Calculated properties

Ti2CuH2 in I4/mmm, (100) surface, 4.7 Å film
functional: HSEsol
density of states within about 0.2 eV of the Fermi level: 0.490 states/eV per atom

HfTiNbPd in P4mm, (110) surface, 9.2 Å film
functional: HSE06
density of states within about 0.2 eV of the Fermi level: 0.818 states/eV per atom

Au2Ag in Cmcm, (100) surface, 10.2 Å film
functional: WC
density of states within about 0.2 eV of the Fermi level: 0.286 states/eV per atom

Mg2CuAl in P4mm
functional: WC
density of states within about 0.2 eV of the Fermi level: 0.350 states/eV per atom
mean Fermi velocity: 9.874 10⁵ m/s

CoLaSr in Cmcm, (001)-oriented surface, film 7.9 angstroms in thickness
functional: PBEsol
density of states within about 0.2 eV of the Fermi level: 1.159 states/eV per atom

aluminum
functional: rSCAN
density of states within about 0.2 eV of the Fermi level: 0.367 states/eV per atom
mean Fermi velocity: 14.87 10⁵ m/s

Sn2Pb2MgS5 in R3m
functional: PBEsol
density of states within about 0.2 eV of the Fermi level: 0.024 states/eV per atom

ZrHfAsP in P-3m1, (11-20)-oriented surface, film 5.5 angstroms in thickness
functional: HSE06
density of states within about 0.2 eV of the Fermi level: 0.299 states/eV per atom

GaAuZr in P-6m2, (11-20)-oriented surface, film 4.3 angstroms in thickness
functional: PBEsol
density of states within about 0.2 eV of the Fermi level: 1.231 states/eV per atom

ThAsS in P4/nmm, (100) surface, 6.0 Å film
functional: r2SCAN
density of states within about 0.2 eV of the Fermi level: 0.355 states/eV per atom

Co2Zr3Mg in P4/mmm, (110)-oriented surface, film 8.6 angstroms in thickness
functional: HSE06
density of states within about 0.2 eV of the Fermi level: 0.546 states/eV per atom
spin polarisation near the Fermi level: 18.77 %
largest spin moment on one atom: 1.629 μB

Au2Sr2Sb in Immm, (100)-oriented surface, film 11.4 angstroms in thickness
functional: mBEEF
density of states within about 0.2 eV of the Fermi level: 0.278 states/eV per atom

CaBa5 in Amm2, (010)-oriented surface, film 8.5 angstroms in thickness
functional: PBEsol
density of states within about 0.2 eV of the Fermi level: 1.639 states/eV per atom

GaRhLa in P-62m, (10-10)-oriented surface, film 18.4 angstroms in thickness
functional: PBEsol
density of states within about 0.2 eV of the Fermi level: 0.781 states/eV per atom

InAgLaMg in F-43m, (110)-oriented surface, film 10.3 angstroms in thickness
functional: optB86b-vdW
remark: doubtful
density of states within about 0.2 eV of the Fermi level: 0.692 states/eV per atom

VGaO2 in R-3m, (11-20) surface, 5.5 Å film
functional: r2SCAN
density of states within about 0.2 eV of the Fermi level: 0.271 states/eV per atom